Simulation summary

r2SCAN+D3(BJ) gives Bi2Te5 in C2/m a mean distance between the bismuth site and the 3 closest atoms of 2.941 angstrom.